DFT results

We ran HSE06 on O interstitial near the amorphous Al2O3/amorphous In3GaZn2O8 interface (7.3 Å into amorphous In3GaZn2O8 from interface 2, bonded to 1 In + 1 O + 1 Zn at charge +2 and to 2 In + 2 Zn at charge -2) (remark: one site in one model; not converged with the cell's size; this method missed its lab check) and found that its Et − Ev (+2/0), a-In3GaZn2O8 is 1.07 eV, its EC − Et (+2/0, a-In3GaZn2O8) is 1.20 eV, its Et − Ev (+2/0), a-Al2O3 is 1.52 eV and its EC − Et (+2/0, a-Al2O3) is 3.91 eV.